First-principles data

When Ti3FeIrGa3 (space group P-6) is calculated with vdW-DF2 (remark: doubtful: it includes the strain energy of another functional's geometry), the heat of formation is -0.3 eV/atom.
When CdSe (wurtzite, P63mc) is measured, the thermal conductivity is 6.2 W/(m K) (single crystal). We ran PBEsol on zinc-blende CdSe and found that its average κL at 300 K is 9.005 W/(m K) and its orientation-averaged phonon thermal conductivity at 300 K for isotopically pure material is 9.329 W/(m K).
When Hf2ZrLiN (space group P4/mmm) is calculated with r2SCAN, the average DOS within approximately ±0.2 eV of the Fermi level is 0.500 states/eV per atom, the direction-averaged Drude plasma frequency is 4.467 eV, the intraband plasma frequency ωp (E ∥ ab) is 4.426 eV, the intraband plasma frequency ωp (E ∥ c) is 4.549 eV, the ρ × λ (directional average) is 13.11 10⁻¹⁶ Ω m² and the ab-plane ρ × λ is 13.29 10⁻¹⁶ Ω m².
We ran HSE06 on WNi3Zn2 (space group P4/mmm) and found that its average DOS within approximately ±0.2 eV of the Fermi level is 0.392 states/eV per atom.
When SrScPd2Al (space group I-4m2) is calculated with LAK, the average DOS within approximately ±0.2 eV of the Fermi level is 0.638 states/eV per atom.
We ran HSE06 on Hf2Ta3VC6 (space group P3m1) and found that its average DOS within approximately ±0.4 eV of the Fermi level is 0.231 states/eV per atom.
We ran r2SCAN on ZnAl2O4 spinel (space group Fd-3m) (-1.5% uniaxial strain along [111]) and found that its E_strained − E_unstrained is 2.412 meV atom⁻¹ and its uniaxial stress (tension positive) is -5.450 GPa.
We ran PBEsol on ScAuO2 (space group R-3m) and found that its hole eff. mass (directional harmonic avg.) is 0.339 m₀, its Voigt–Reuss–Hill shear modulus is 44.26 GPa, its Hill Young's modulus EH is 121.0 GPa, its elastic tensor component C11 is 211.7 GPa and its elastic tensor component C12 is 76.58 GPa.
We ran LDA on WGeSi (space group P4/mmm) (remark: doubtful: it includes the strain energy of another functional's geometry) and found that its heat of formation is -0.2 eV/atom.
We ran PBEsol on Y2ScMg (space group P4mm) (remark: without LO-TO splitting) and found that its highest optical phonon frequency at Γ is 226 cm^-1.
When CoB (space group P6_3/mmc) (in the unit cell of IrB) is calculated with r2SCAN (remark: doubtful: the run may have ended in a false, metastable or unconverged electronic or spin state), the magnetization M is 0.4 μB/atom.
We ran rVV10 on AlB4N4P (space group R3m) ([11-20], [1-100] shear strain component = +1.2%) and found that its average DOS within approximately ±0.2 eV of the Fermi level is 0.021 states/eV per atom.